According to HSE06-D3(BJ)//r²SCAN+rVV10, WF6 adsorbed on amorphous SiO2 with 4.1 OH per nm² (1.45 nm² cell) (remark: not checked against measurements; one patch of a glass that a learned potential made; the slab has a lower form) has a molecular adsorption energy (negative if bound) of -0.63 eV.